1. Mo((CH3)3CN)2Cl2 adsorbed on Mo(110) precovered with 14.3 Al per nm², surface cell area 1.75 nm²: rev-vdW-DF2 (remark: an adsorbed state may be short-lived; it may split as it lands) max. Mo-Cl bond length (adsorbate) 2.70 Å